First-principles data

According to LDA, Ag7 Au5 In2 Sn2 [I-42m] (remark: doubtful: it includes the strain energy of another functional's geometry) has an energy of mixing ΔE_mix (reference states: Ag6InSn and Au6InSn, both in space group P4/mmm) of -34.87 meV atom⁻¹. At the PET-MAD-S 1.6 (machine-learned potential) level, Ag1 Au11 In2 Sn2 [I4/mmm] (remark: doubtful: the cell and its end members may not have kept one structure) shows an energy of mixing ΔE_mix (reference states: Ag6InSn and Au6InSn, both in space group P4/mmm) of -6.309 meV atom⁻¹.